DFT results

trigonal MgCd2S2Se (P3m1, no. 156) by PBE -> ΔEf -0.87 eV atom⁻¹
monoclinic Sc4AlGaN6 (C2, no. 5) by PET-OMAD-S (machine-learned potential) -> ΔEf -1.59 eV atom⁻¹
orthorhombic AgGaSSe (Amm2, no. 38) by r²SCAN+D3(BJ) (remark: doubtful: it includes the strain energy of another functional's geometry) -> ΔEf -0.34 eV atom⁻¹
rutile SnO2 (P42/mnm) by revPBE -> ΔEf -1.48 eV atom⁻¹; vs measured: formation enthalpy -138.8 kcal/mol (rutile)
rhombohedral AuBiSSe (R3m, no. 160) by PBE -> ΔEf -0.08 eV atom⁻¹
HfTaC2 (R-3m) by PBEsol -> ΔEf -0.90 eV atom⁻¹
orthorhombic CrNbS4 (Cmmm, no. 65) by PBEsol -> ΔEf -0.76 eV atom⁻¹
hexagonal WPb2 (P6_222, no. 180) by PBEsol (remark: doubtful: it includes the strain energy of another functional's geometry) -> ΔEf 1.09 eV atom⁻¹